DFT results

ordered PdTe0.5Se1.5 (space group Pc), -1.5% biaxial strain in the (010) plane by vdW-DF2 => average DOS within approximately ±0.4 eV of the Fermi level 0.575 states/eV per atom
HfSnSe2Te2 (space group P3m1), at 3 GPa by mBEEF => average DOS within approximately ±0.4 eV of the Fermi level 0.233 states/eV per atom
CGe13Si2 (space group P3m1), -1% biaxial strain in the (0001) plane by DFT (r2SCAN) => average DOS within approximately ±0.4 eV of the Fermi level 0.056 states/eV per atom, strain-induced change in total energy 2.852 meV per atom, ⟨σ∥⟩ (tension positive) -2.063 GPa
AgAu3O4 (space group P-1), P-1 order with 57% unlike pairs by DFT (LDA) => average DOS within approximately ±0.4 eV of the Fermi level 0.376 states/eV per atom
ordered CrTa0.5Nb0.5C2 (space group Imma), Imma order with 46% unlike pairs by optPBE-vdW => average DOS within approximately ±0.4 eV of the Fermi level 0.559 states/eV per atom, spin polarization near the Fermi level 29.44 %, maximum site-projected spin moment 1.797 μ_B
MgIr2N6 (space group Cmmm), on the lattice of MgIr2O6 by DFT (PBEsol) => average DOS within approximately ±0.4 eV of the Fermi level 0.597 states/eV per atom
MnTi2Se4 (space group C2/m), spins up-up-down by WC => average DOS within approximately ±0.4 eV of the Fermi level 0.609 states/eV per atom, spin polarization near the Fermi level -4.71 %, maximum site-projected spin moment 3.777 μ_B, relative total energy (ferromagnetic start = 0) 33.75 meV per Mn atom
ScSe2 (space group Pmmn) by DFT (PBEsol) => average DOS within approximately ±0.4 eV of the Fermi level 0.190 states/eV per atom